Computed values

According to r²SCAN+rVV10, TiSnWO7 (P21) has a density ρ of 6.73 g/cm³, an energy above the convex hull of competing phases of 17 meV per atom and a crystal binding energy relative to isolated atoms of 6.19 eV/atom.
According to r²SCAN+rVV10, MgSi2Se5 (I-42d) has a volume per atom of 26 Å^3/atom.
According to r²SCAN+U, Ca2Cu5CoO8 (P-4m2) has a shear modulus of 67 GPa and a modulus of elasticity of 178 GPa.
According to DFT (r2SCAN), the (120) surface of Mg3HgO4 (Pmn21) has a surface energy γ of 1.1 J/m2.
At the DFT (r2SCAN) level, the (100) surface of Mn$_{3}$IrAl (P2$_{1}$2$_{1}$2$_{1}$) shows a surface energy γ of 1.9 J/m2.
At the r²SCAN+rVV10 level, ScInHfS$_{5}$ (C2/c) shows a volume per atom of 23 Å^3/atom.
At the r²SCAN+rVV10 level, Rb$_{12}$GaGe$_{4}$VS$_{18}$ (Cm) shows an incompressibility of 20 GPa.
According to DFT (r2SCAN), FeIn4Si5 (Pmm2) has a volume per atom of 20 Å^3/atom.
At the r²SCAN+U level, Fe$_{7}$O$_{8}$ (P$\bar{1}$) shows a calculated smallest valence-to-conduction band separation at the same k-point of 1.02 eV.
According to r²SCAN+rVV10, ScBi$_{3}$As$_{4}$ (Pmn2$_{1}$) has a formation enthalpy of -0.3 eV/atom.
At the diffusion Monte Carlo on cohesion (with LDA's fixed nodes, against r²SCAN+rVV10) level, Sc$_{2}$Zr$_{4}$O$_{8}$Se$_{2}$S (P3m1) shows a change in cohesive energy on going from DFT to diffusion QMC of -0.08 eV/atom.
According to r²SCAN+rVV10, Bi$_{2}$SbO$_{2}$S$_{2}$F (I4mm) has a volume per atom of 18 Å^3/atom.
At the r²SCAN+rVV10 level, CuTaWO$_{7}$ (P1) shows a density ρ of 7.59 g/cm³, an energy above the convex hull of competing phases of 34 meV per atom and a crystal binding energy relative to isolated atoms of 6.25 eV/atom.
At the r²SCAN+U level, Bi$_{5}$V$_{2}$O$_{12}$ (C2) shows a largest local moment of 0.78 μB, a magnetisation μ$_{0M}$ of 0.00 T and a FM stabilisation energy against the most favourable competing order of -2 meV per magnetic atom.
At the DFT (r2SCAN) level, Re4IrC (Pmm2) shows an incompressibility of 405 GPa.
At the DFT (r2SCAN) level, Co2IrSn (P3m1) (remark: the magnetic order is undecided) shows a largest local moment of 2.12 μB, a magnetisation μ$_{0M}$ of 0.75 T, a magnitude of the spin polarisation P at the Fermi energy of 49 % and a FM stabilisation energy against the most favourable competing order of 0.0 meV per magnetic atom.